## Ga₄La₂MgPt₃ [P4̄m2]
DFT-r2SCAN results
absorptive part of the interband relative permittivity at 3 eV: 7.7
absorptive part of the interband relative permittivity at 5 eV: 8.0

## Hf₃S₈Sb [R3̄m]
r2SCAN+rVV10 results
absorptive part of the interband relative permittivity at 0.5 eV: 0.00
absorptive part of the interband relative permittivity at 0.75 eV: 0.06
absorptive part of the interband relative permittivity at 1 eV: 0.38
absorptive part of the interband relative permittivity at 1.25 eV: 0.74
absorptive part of the interband relative permittivity at 1.5 eV: 1.5
absorptive part of the interband relative permittivity at 2 eV: 3.1

## GeMoTi₂ [P4/mmm]
DFT-r2SCAN results
absorptive part of the interband relative permittivity at 3 eV: 24
absorptive part of the interband relative permittivity at 5 eV: 14

## AuCuNbTi [P4mm]
DFT-r2SCAN results
absorptive part of the interband relative permittivity at 0.5 eV: 45
absorptive part of the interband relative permittivity at 0.75 eV: 31
absorptive part of the interband relative permittivity at 1 eV: 26
absorptive part of the interband relative permittivity at 1.25 eV: 23
absorptive part of the interband relative permittivity at 1.5 eV: 26
absorptive part of the interband relative permittivity at 2 eV: 32

## LaMgSi [I4/mmm]
DFT-r2SCAN results
absorptive part of the interband relative permittivity at 0.5 eV: 37
absorptive part of the interband relative permittivity at 0.75 eV: 30
absorptive part of the interband relative permittivity at 1 eV: 21
absorptive part of the interband relative permittivity at 1.25 eV: 18
absorptive part of the interband relative permittivity at 1.5 eV: 16
absorptive part of the interband relative permittivity at 2 eV: 17

## La4AsP2S [Imma]
r2SCAN+rVV10 results
absorptive part of the interband relative permittivity at 3 eV: 6.3
absorptive part of the interband relative permittivity at 5 eV: 7.3

## ZrTi2InN [P4/mmm]
DFT-r2SCAN results
absorptive part of the interband relative permittivity at 3 eV: 14
absorptive part of the interband relative permittivity at 5 eV: 6.8

## NbW2Mo3 [Imma]
DFT-r2SCAN results
absorptive part of the interband relative permittivity at 3 eV: 21
absorptive part of the interband relative permittivity at 5 eV: 23

## CoGe₂ [Cmce]
DFT-r2SCAN results
absorptive part of the interband relative permittivity at 3 eV: 18
absorptive part of the interband relative permittivity at 5 eV: 17

## CF₂La₄N [P2/m]
DFT-r2SCAN results
absorptive part of the interband relative permittivity at 3 eV: 3.2
absorptive part of the interband relative permittivity at 5 eV: 6.2

## BiLa₆Mg₂₃ [Fm3̄m]
DFT-r2SCAN results
absorptive part of the interband relative permittivity at 3 eV: 9.8
absorptive part of the interband relative permittivity at 5 eV: 2.8

## Cu₂Ga₄Sc₃ [C2/m]
DFT-r2SCAN results
absorptive part of the interband relative permittivity at 3 eV: 13
absorptive part of the interband relative permittivity at 5 eV: 11

## RhScSi [Pnma]
DFT-r2SCAN results
absorptive part of the interband relative permittivity at 0.5 eV: 29
absorptive part of the interband relative permittivity at 0.75 eV: 39
absorptive part of the interband relative permittivity at 1 eV: 26
absorptive part of the interband relative permittivity at 1.25 eV: 26
absorptive part of the interband relative permittivity at 1.5 eV: 18
absorptive part of the interband relative permittivity at 2 eV: 17

## FeRh₂Sc [P4/mmm]
DFT-r2SCAN results
absorptive part of the interband relative permittivity at 0.5 eV: 53
absorptive part of the interband relative permittivity at 0.75 eV: 34
absorptive part of the interband relative permittivity at 1 eV: 33
absorptive part of the interband relative permittivity at 1.25 eV: 40
absorptive part of the interband relative permittivity at 1.5 eV: 35
absorptive part of the interband relative permittivity at 2 eV: 26

## S₈Sc₅Zn [F4̄3m]
DFT-r2SCAN results
absorptive part of the interband relative permittivity at 0.5 eV: 0.75
absorptive part of the interband relative permittivity at 0.75 eV: 1.1
absorptive part of the interband relative permittivity at 1 eV: 0.87
absorptive part of the interband relative permittivity at 1.25 eV: 0.20
absorptive part of the interband relative permittivity at 1.5 eV: 0.54
absorptive part of the interband relative permittivity at 2 eV: 0.73

## Ba₄BrGaI₂ [P2/m]
r2SCAN+rVV10 results
absorptive part of the interband relative permittivity at 3 eV: 2.7
absorptive part of the interband relative permittivity at 5 eV: 2.1